a Si dangling bond (backed by three O) with Sb in place of the Si near the interface of SiO2 on Si0.75Ge0.25(110) strained to Si, 4.3 Å into the amorphous SiO2 from interface 2
functional: r2SCAN
remark: one site in one model; shallow levels aren't counted
charge state with the lowest formation energy at every Fermi level in the Si$_{0.75}$Ge$_{0.25}$ gap: 0.00 e

B on Si's site with added H near the interface of pseudomorphic Si0.75Ge0.25 on Si(001), 7.5 Å into the Si from interface 1
functional: HSE06
remark: one site in one model; shallow levels aren't counted
charge state with the lowest formation energy at every Fermi level in the Si$_{0.75}$Ge$_{0.25}$ gap: 0.00 e